Calculated properties

1. Zn2As2O7 in C2/m, #12: r²SCAN E_f -1.46 eV atom⁻¹
2. InAlS3 in P61, #169: r²SCAN net spin moment 0.00 μB/atom